DFT results

- MgSc3Zn (001) surface in Cmcm, no. 63, t_film = 9.4 Å: HSE06 (remark: doubtful: it includes the strain energy of another functional's geometry) surface energy γ 1.13 J m⁻²
- CaY2Ru in P4/mmm, no. 123: PET-MAD-S 1.6 (machine-learned potential) (remark: without LO-TO splitting) highest optical phonon frequency at Γ 185 cm^-1
- orthorhombic inverse perovskite Sr3SiO, substitutional As on the Si site, substituted fraction x = 1/8: r2SCAN (remark: doubtful) net spin magnetisation per cell 0.493 μB, largest atomic spin magnetic moment 0.008 μB
- ZrNi2Si2 in I4/mmm, Fe substituting for Ni, 1 in 10: r2SCAN+rVV10 substitution energy 0.95 eV
- RaFeTeO6 in P312, no. 149, neutral F interstitial, 27 atoms per supercell, pure elements as reference: PBEsol energy of formation -1.54 eV
- Zr10Ga3Bi3 in P-62m, no. 189, substitutional Ta on the Zr site (next to 3 Bi, 3 Ga and 2 Zr), 10% Ta-doped: LAK DOS within ~0.4 eV of E_F 0.553 states/eV per atom
- Sc3PdNi2 in P4/mmm, no. 123, substitutional Co on the Ni site, substituted fraction x = 1/8: HSE06 DOS within ~0.4 eV of E_F 0.518 states/eV per atom
- ScNi2Ge2 in I4/mmm, no. 139: PBEsol DOS within ~0.4 eV of E_F 0.717 states/eV per atom
- In4Ga3Sb7 in R3, no. 146, substitutional Se on the Sb site (site 2 of 3), substituted fraction x = 1/14: BEEF-vdW (remark: doubtful: it includes the strain energy of another functional's geometry) substitution energy -0.59 eV
- D022 Pd3In, substitutional W on the In site, substituted fraction x = 1/8: HSE06 substitution energy 2.55 eV
- FePd9Sn2 in P4/mmm, neutral O interstitial, 24-atom cell: PBEsol largest displacement of a host atom 0.268 Å
- Ca2Pd3Sb (10-10) surface in P63/mmc, no. 194, t_film = 9.7 Å: r2SCAN electron work function 2.89 eV